{"compound": "ThCr2Si2-type BaRu₂As₂", "system": "Ge(As), 1 of 10 replaced", "method": "PET-OMAD-S (machine-learned potential)", "substitution energy [eV]": 0.53}
{"compound": "Pb₃S₂Se", "space_group": "I4/mmm, no. 139", "system": "I(Se), 1 of 5 replaced", "method": "DFT-PBEsol", "substitution energy [eV]": 0.59}